DFT results

crystal; case; theory; remark; Bader atomic charge q(N) in the electronic ground state [e]; net Bader charge of the core-ionized nitrogen atom, core-hole charge included [e]
(0001) surface of β-Si3N4 with NH2 and NH coverages of 6.0 and 6.0 nm⁻²; "surface N atom (bonded to 2 H, and to S of the adsorbate; 1.5 Å above the adsorbate-free surface's top heavy atom) beside reacted atomic S (turned into H2NS (with NH2 from the slab, on Si)), at a coverage of 0.67/nm²"; r²SCAN on r²SCAN+rVV10 geometries; other products may be lower; -1.17; -1.15